Calculated properties

Compound; Space group; Theory; Remark; Phonon-limited resistivity at 300 K [μΩ cm]; experiment
V3InC2; P63/mmc; PBEsol; -; 25; -
titanium gallium phosphide (Ti6Ga2P); P-62m, hexagonal; r²SCAN; -; 42; -
PdAg7; Fm-3m; r²SCAN; -; 2; -
yttrium carbide (Y3C); R-3c, rhombohedral; PBEsol; doubtful; 152; -
LaRuSn intermetallic; P4/nmm, tetragonal; r²SCAN; -; 111; -
ordered Hf0.5Zr0.5Zn; Fm-3m, cubic; r²SCAN; -; 25; -
ScHfC2; P63/mmc; PBEsol; -; 22; -
ordered Mg0.5Zn0.5Hf0.5Zr0.5; P4mm, tetragonal; r²SCAN; -; 38; -
NbRu7 intermetallic; Cmm2, orthorhombic; r²SCAN; -; 22; -
Au2Al intermetallic; Cmc21, orthorhombic; r²SCAN; -; 13; Au2Al (phase not stated): resistivity = 13.1 μΩ cm
V2Rh3Ir3 intermetallic; P-6m2, hexagonal; PBEsol; -; 11; -
S2 Se1 Y3; P-3m1, trigonal; PBEsol; -; 28; -